Within r2SCAN, FeRh4Ge2 [R-3m] (remark: metallic, and in good metals electrons carry most of the heat) is found to have a bulk-to-shear modulus ratio of 2.43, a speed of longitudinal sound waves of 5.59 km s⁻¹, a transverse acoustic velocity of 2.88 km s⁻¹, a Debye velocity of 3.23 km s⁻¹, a Debye temperature T_D of 395 K and a minimum lattice thermal conductivity κ_min of 1.1 W/(m K).
Within r2SCAN, CuZn2F8 [C2/m, no. 12] is found to have an elastic stiffness constant C44 of 27.0 GPa, an elastic stiffness constant C55 of 13.8 GPa, an elastic stiffness constant C66 of 28.9 GPa, an elastic stiffness constant C15 of -18.7 GPa, an elastic stiffness constant C25 of -0.1 GPa and an elastic stiffness constant C35 of -4.0 GPa.